## amorphous Fe0.8B0.12Nb0.08
r2SCAN results
remark: a learned potential made the glass
density: 7.60 g/cm³

## amorphous Fe0.71Co0.18Nb0.11
r2SCAN results
remark: a learned potential made the glass; some cells are partly ordered
density: 8.03 g/cm³